H⁻ formation from gaseous (CF₃)₂CHOH by electron-induced ion-pair dissociation, leaving (CF₃)₂COH⁺, parent molecule: hexafluoroisopropanol
functional: r2SCAN-D4//ωB97X-D3(BJ)
remark: not checked against measurements
thermochemical onset at 0 K: 11.94 eV

ionizing electron–C₂H₃F collision producing CHF + CH₂⁺ + 2e in the gas phase, parent molecule: fluoroethylene
functional: ωB97M-V//ωB97X-D3(BJ)
thermochemical onset at 0 K: 17.20 eV

gas-phase electron–TiFCl collision process yielding the TiCl⁺ fragment ion, a neutral F atom and 2 free electrons
functional: ωB97M-V//ωB97X-D3(BJ)
remark: not checked against measurements
thermochemical onset at 0 K: 13.29 eV

e + Rh(C₂H₄)₂ → C₂H₄ + Rh(C₂H₄)+ + 2e (dissociative ionization, gas phase)
functional: CCSD(T)//ωB97X-D3(BJ)
remark: not checked against measurements
thermochemical onset at 0 K: 8.64 eV

Cl⁻ formation from gaseous VO₂Cl by electron-induced ion-pair dissociation, leaving VO₂⁺
functional: PBE0-D3(BJ)//ωB97X-D3(BJ)
remark: not checked against measurements
thermochemical onset at 0 K: 9.42 eV

gas-phase ion-pair formation e⁻ + SiH2Me2 → SiHMe2⁺ + H⁻ + e⁻
functional: CCSD(T)//ωB97X-D3(BJ)
remark: not checked against measurements
thermochemical onset at 0 K: 10.00 eV

electron attachment to an isolated Ru(OH)₂ molecule with dissociation into neutral Ru(OH) and the OH⁻ anion
functional: r2SCAN-D4//ωB97X-D3(BJ)
remark: not checked against measurements
thermochemical onset at 0 K: 2.47 eV

dissociative electron attachment to gas-phase NbF₃ yielding NbF₂⁻ + F
functional: ωB97M-V//ωB97X-D3(BJ)
remark: not checked against measurements; a ground state's spin is unsure
thermochemical onset at 0 K: 4.61 eV

gas-phase dissociative electron attachment e⁻ + Mo(NtBu)(OH)2 → Mo(OH)2 + NtBu⁻
functional: r2SCAN-D4//ωB97X-D3(BJ)
remark: not checked against measurements; a ground state's spin is unsure
thermochemical onset at 0 K: 4.36 eV

dissociative electron attachment to gas-phase CoHF yielding H⁻ and CoF
functional: B2GP-PLYP-D3(BJ)//ωB97X-D3(BJ)
remark: not checked against measurements; a ground state's spin is unsure
thermochemical onset at 0 K: 2.57 eV

gas-phase ion-pair formation e⁻ + SnH2(OMe)2 → SnH2(OMe)⁻ + OCH3⁺ (rearranged) + e⁻
functional: ωB97M-V//ωB97X-D3(BJ)
remark: not checked against measurements
thermochemical onset at 0 K: 8.28 eV

fragmentation of a free CdF molecule into Cd⁺ + F⁻ by inelastic electron scattering
functional: ωB97M-V//ωB97X-D3(BJ)
remark: not checked against measurements
thermochemical onset at 0 K: 8.05 eV

the gas-phase dissociative ionization e⁻ + MoMe(CO) → Mo(CO) + CH3⁺ + 2 e⁻
functional: B2GP-PLYP-D3(BJ)//ωB97X-D3(BJ)
remark: not checked against measurements
thermochemical onset at 0 K: 12.43 eV

dissociative electron attachment to gas-phase YH₂ yielding H⁻ and YH
functional: ωB97M-V//ωB97X-D3(BJ)
remark: not checked against measurements
thermochemical onset at 0 K: 1.81 eV

gas-phase EI fragmentation pathway MoOI₂ + e⁻ → MoOI + I⁺ + 2e⁻
functional: CCSD(T)//ωB97X-D3(BJ)
remark: not checked against measurements; some of this molecule's thresholds have a large triples correction; includes a large, rough spin-orbit shift
thermochemical onset at 0 K: 13.34 eV

the gas-phase dissociative ionization e⁻ + YCl3(SMe2) → YCl2(SMe2)⁺ + Cl + 2 e⁻
functional: B2GP-PLYP-D3(BJ)//ωB97X-D3(BJ)
remark: not checked against measurements
thermochemical onset at 0 K: 11.15 eV

electron attachment to an isolated TiCl₃(OSiH₃) molecule with dissociation into neutral TiCl₃ and the SiH₃O⁻ anion
functional: ωB97M-V//ωB97X-D3(BJ)
remark: not checked against measurements; unsure, as CCSD(T) disagrees
thermochemical onset at 0 K: 1.33 eV

the gas-phase dissociative ionization e⁻ + In(OAc)3 → In(OAc)2 + OAc⁺ (rearranged) + 2 e⁻
functional: B2GP-PLYP-D3(BJ)//ωB97X-D3(BJ)
remark: not checked against measurements
thermochemical onset at 0 K: 11.75 eV

electron attachment to an isolated FSO₃H molecule with dissociation into neutral SO₂F and the OH⁻ anion, parent molecule: fluorosulfonic acid
functional: ωB97M-V//ωB97X-D3(BJ)
remark: not checked against measurements
thermochemical onset at 0 K: 2.20 eV

gas-phase electron–CrO₂Cl(NH₂) collision process yielding the CrO₂(NH₂)⁺ fragment ion, a neutral Cl atom and 2 free electrons
functional: r2SCAN-D4//ωB97X-D3(BJ)
remark: not checked against measurements
thermochemical onset at 0 K: 12.85 eV

dissociative electron attachment to gas-phase TaH₅ yielding TaH₄⁻ + H
functional: CCSD(T)//ωB97X-D3(BJ)
remark: not checked against measurements
thermochemical onset at 0 K: 1.40 eV

gas-phase dissociative ionization e⁻ + GeMe2F2 → GeMeF2⁺ + CH3 + 2 e⁻
functional: r2SCAN-D4//ωB97X-D3(BJ)
remark: not checked against measurements
thermochemical onset at 0 K: 11.57 eV

the gas-phase dissociative ionization e⁻ + InCl3(thf) → InCl2(thf)⁺ + Cl + 2 e⁻, thf: tetrahydrofuran
functional: B2GP-PLYP-D3(BJ)//ωB97X-D3(BJ)
remark: not checked against measurements
thermochemical onset at 0 K: 10.66 eV

the gas-phase dissociative ionization e⁻ + Mo(NtBu)2H → Mo(NtBu)2⁺ + H + 2 e⁻
functional: PBE0-D3(BJ)//ωB97X-D3(BJ)
remark: not checked against measurements
thermochemical onset at 0 K: 9.16 eV

dissociative electron attachment to gas-phase PF₅ yielding F⁻ and PF₄
functional: ωB97M-V//ωB97X-D3(BJ)
remark: not checked against measurements
thermochemical onset at 0 K: 2.23 eV

Cl⁻ formation from gaseous SiClI₃ by electron-induced ion-pair dissociation, leaving SiI₃⁺
functional: r2SCAN-D4//ωB97X-D3(BJ)
remark: not checked against measurements
thermochemical onset at 0 K: 7.88 eV

gas-phase dissociative ionization e⁻ + GeH2Me2 → GeHMe2 + H⁺ + 2 e⁻
functional: CCSD(T)//ωB97X-D3(BJ)
remark: not checked against measurements
thermochemical onset at 0 K: 17.25 eV

the gas-phase dissociative ionization e⁻ + BeI2 → BeI⁺ + I + 2 e⁻
functional: r2SCAN-D4//ωB97X-D3(BJ)
remark: not checked against measurements
thermochemical onset at 0 K: 12.25 eV

gas-phase ion-pair formation e⁻ + ZnEt(NiPr2) → Zn(NiPr2)⁻ + C2H5⁺ + e⁻
functional: r2SCAN-D4//ωB97X-D3(BJ)
remark: not checked against measurements
thermochemical onset at 0 K: 9.83 eV

ionizing electron–VO(OH)₂ collision producing VO(OH) + OH⁺ + 2e in the gas phase
functional: B2GP-PLYP-D3(BJ)//ωB97X-D3(BJ)
remark: not checked against measurements
thermochemical onset at 0 K: 17.81 eV

gas-phase ion-pair formation e⁻ + iBu → Me2C=CH2⁺ + H⁻ + e⁻, parent molecule: isobutyl radical
functional: CCSD(T)//ωB97X-D3(BJ)
remark: not checked against measurements
thermochemical onset at 0 K: 9.73 eV

gas-phase ion-pair formation e⁻ + AgCl(CNMe) → AgCl⁻ + CNMe⁺ + e⁻, CNMe: methyl isocyanide
functional: r2SCAN-D4//ωB97X-D3(BJ)
remark: not checked against measurements
thermochemical onset at 0 K: 11.27 eV